{"formula": "orthorhombic InLa4N", "sg": "Cmcm, no. 63", "xc": "r2SCAN meta-GGA", "unscreened Drude plasma energy [eV]": 2.62, "unscreened plasma energy (minimum over polarisation directions) [eV]": 1.89, "position of the lowest plasmon resonance [eV]": 10.90, "Q_LSP (−ε′/ε″) at 633 nm": 0.22, "fraction of incident sunlight absorbed by an opaque specimen [%]": 43, "light transmittance τ_v of a 10 nm layer [%]": 29}